First-principles data

## Co$_{3}$V (space group P6$_{3}$/mmc, No. 194), biaxially strained by +3% in the (0001) plane
LDA results
density of electronic states g(E) within roughly 0.4 eV on either side of the Fermi level: 1.174 states/eV per atom

## Mg3AlB8 (space group P6/mmm)
r2SCAN results
density of electronic states g(E) within roughly 0.4 eV on either side of the Fermi level: 0.173 states/eV per atom

## CrZn12 (space group Im-3)
LDA results
remark: not the ground state
density of electronic states g(E) within roughly 0.4 eV on either side of the Fermi level: 0.423 states/eV per atom
electron spin polarization in an energy window around E$_{F}$: -2.29 %
maximum site-projected spin moment: 2.183 μB

## CoAu6Al (space group P4/mmm)
TASK results
remark: not the ground state
density of electronic states g(E) within roughly 0.4 eV on either side of the Fermi level: 0.334 states/eV per atom
maximum site-projected spin moment: 2.148 μB

## Ni$_{3}$CoV$_{3}$Si$_{5}$ (space group R3m, No. 160)
r2SCAN results
density of electronic states g(E) within roughly 0.4 eV on either side of the Fermi level: 0.340 states/eV per atom
electron spin polarization in an energy window around E$_{F}$: -0.12 %
maximum site-projected spin moment: 1.030 μB

## AlTi$_{2}$CN$_{2}$ (space group I4mm, No. 107), P = 8 GPa
OFR2 results
density of electronic states g(E) within roughly 0.4 eV on either side of the Fermi level: 0.237 states/eV per atom

## BaSrGa6AlIn (space group Imm2), (010) biaxial strain, ε = +1%
PBEsol results
remark: doubtful
density of electronic states g(E) within roughly 0.4 eV on either side of the Fermi level: 0.298 states/eV per atom
total energy per atom referenced to zero strain: 1.008 meV per atom

## Tl$_{3}$Pu (space group Pm$\bar{3}$m, No. 221), biaxially strained by +1.5% in the (111) plane
PBEsol results
density of electronic states g(E) within roughly 0.4 eV on either side of the Fermi level: 1.821 states/eV per atom
maximum site-projected spin moment: 5.375 μB
total energy per atom referenced to zero strain: 4.050 meV per atom
mean in-plane normal stress in the tension-positive convention: 1.596 GPa

## AlNb$_{12}$Si$_{5}$C$_{6}$ (space group P$\bar{6}$2m, No. 189)
OFR2 results
density of electronic states g(E) within roughly 0.4 eV on either side of the Fermi level: 0.389 states/eV per atom

## Sn$_{2}$CuSb$_{3}$ (space group Cc, No. 9), P = 1 GPa
r2SCAN results
density of electronic states g(E) within roughly 0.4 eV on either side of the Fermi level: 0.116 states/eV per atom

## Mn$_{2}$BaAs$_{2}$O (space group P4/mmm, No. 123), all spins aligned parallel
MS-B86bl results
density of electronic states g(E) within roughly 0.4 eV on either side of the Fermi level: 0.468 states/eV per atom
electron spin polarization in an energy window around E$_{F}$: -15.30 %
maximum site-projected spin moment: 3.467 μB

## RhVTi (space group P2/c, No. 13), P = 10 GPa
PBEsol results
density of electronic states g(E) within roughly 0.4 eV on either side of the Fermi level: 0.981 states/eV per atom

## In$_{6}$AuCuPd$_{8}$ (space group I4/mmm, No. 139), uniaxial strain ε = -0.5% along [100]
r2SCAN results
density of electronic states g(E) within roughly 0.4 eV on either side of the Fermi level: 0.327 states/eV per atom
total energy per atom referenced to zero strain: 0.062 meV per atom
applied uniaxial stress (σ > 0 for tension): -0.408 GPa

## TiZrN$_{2}$ (space group C2, No. 5)
r2SCAN results
density of electronic states g(E) within roughly 0.4 eV on either side of the Fermi level: 0.404 states/eV per atom

## CdI2-type VTe$_{2}$, nonmagnetic calculation
LDA (VWN) results
density of electronic states g(E) within roughly 0.4 eV on either side of the Fermi level: 0.831 states/eV per atom

## Ga7N5P2 (space group I-4m2)
mBEEF results
density of electronic states g(E) within roughly 0.4 eV on either side of the Fermi level: 0.063 states/eV per atom